First-principles data

Crystal & Symmetry & System & Method & Remark & Result \\
\hline
monoclinic indium gallium zinc oxide (InGaZnO$_{4}$) & P2/m & Si-on-Ga substitution complexed with an In vacancy, with its cations ordered, on the In site with 6 O neighbours at a mean 2.19 Å, net spin 2 μB at charge 0 and 1 μB at charge -1 & DD-r2SCAN & one charge is never the lowest (negative U); the same atoms are lower as another defect; from an extrapolated curve; such barriers missed their lab check, and real ones can be far lower & electron capture barrier E$_{b}$ (classical, CCD, initial charge state q = 0) 0.22 eV; classical barrier to hole trapping by the defect in charge state -1, from configuration-coordinate curves 0.07 eV \\
clean Si(001)-2x1 & - & reaction Si3H8(g) → Si3H7* + H* (dissociative adsorption) at facing atoms of two dimer rows (bare Si and bare Si), 2.36 nm² cell & HSE06-D3(BJ)//r2SCAN+rVV10 & not checked against measurements & binding energy before reaction (negative if bound) -1.03 eV; E$_{rxn}$ (product vs. separated reactants) -2.46 eV \\
O split-off from the MoO$_{2}$(acac)2 adsorbate, leaving MoO(acac)2* and O*, on Mo(110) precoated with 14.3 Al per square nanometre & - & 1.75 nm² cell, acac: acetylacetonate & harmonic transition-state theory on r2SCAN+rVV10//rev-vdW-DF2 & the same calculation in rev-vdW-DF2 missed its lab check on clean surfaces' barriers; no saddle, as the path falls straight to the products; may be too fast, as any rise to the separated fragments isn't counted & 200 °C forward rate constant, log10(k/s⁻¹) 13.0; 300 °C forward rate constant, log10(k/s⁻¹) 13.1; 400 °C forward rate constant, log10(k/s⁻¹) 13.1; log10 of the reaction probability per gas-surface collision at 300 °C 0.0 \\
rutile TiO$_{2}$ supercell (16 formula units) with 1 Y and 1 Sb substituting for Ti atoms & - & lowest arrangement found, stress-free, space group Cm, the ideal rutile cell's axes a ≤ b, single domain at 0 K and fixed strain & r2SCAN+rVV10 with PBEsol's Born charges and ε∞ & this method missed its lab check; the rutile cell can't hold a distortion that may lower it; functionals disagree on how polar it is; the cell is polar, so this may be a frozen ferroelectric's response; undoped rutile TiO2 comes out much too soft & dielectric constant along b between fields of ±1 MV/cm 204; ΔP$_{b}$ at 1 MV/cm (stiffer polarity) 17.58 μC cm⁻²; dielectric energy density at 1 MV/cm applied in the less easily polarised sense of the b axis 6.68 J/cm³; P$_{ind}$ along b at 1 MV/cm (softer field polarity) 18.29 μC cm⁻²; b-axis energy storage density (ESD) at 1 MV/cm in the softer sense 6.50 J/cm³ \\
Al(CH3CH(CH2)CH3)3 adsorbed on Al/Ni-terminated NiAl(110) precovered with 1.2 iPr-dad per nm² & - & 1.64 nm² cell, iPr-dad: 1,4-diisopropyl-1,4-diazabutadiene & rev-vdW-DF2 & - & Bader net charge Q$_{ads}$ -0.09 e; adsorption-induced work function change 0.03 eV; upper end of the adsorbate's harmonic vibrational spectrum 3001 cm-1 \\
RuH(PF$_{3}$)$_{3}$* → RuH(PF$_{3}$)$_{2}$* + PF$_{3}$* on Al/Ru-terminated RuAl(110) & - & - & rev-vdW-DF2 & an earlier saddle may be higher & length of the breaking Ru-P bond in the transition state 2.94 Å; ν$_{imag}$ of the transition state (magnitude, slab frozen) 46 cm-1; Bader charge on the adsorbate in the transition state (net) -0.84 e; ZPE correction to the forward barrier 0.01 eV \\
hexagonal Ti$_{2}$AlC & P6$_{3}$/mmc & migration of the N interstitial, in the slowest direction, along [001] & RPBE + harmonic transition-state theory on rescaled r2SCAN geometries and vibrations & not checked against measurements; most of the impurity would be trapped at vacancies, so a measured diffusivity would be lower; reaching this path from the most stable site may cost more & base-10 logarithm of the diffusivity D (m²/s) at 100 °C -49.7; base-10 logarithm of the diffusivity D (m²/s) at 400 °C -29.8; base-10 logarithm of the diffusivity D (m²/s) at 800 °C -20.5; diffusion activation energy Q (from the slope of the Arrhenius plot at 400 °C) 3.32 eV; log10 of the diffusion pre-exponential factor D$_{0}$ (m²/s) at 400 °C -5.0 \\
Ir & Fm-3m & solute Si on the (111) surface, unreconstructed, with the B step (close-packed, with a triangular microfacet), on the vicinal (332) surface with terraces 12.5 Å wide, one Si per 8.1 Å of step, with Si in place of a top-layer Ir atom in the terrace's middle & DFT (PBEsol) & - & perpendicular distance d$_{⊥}$ above the bulk-terminated terrace -0.13 Å; minimum Si-Ir distance 2.60 Å \\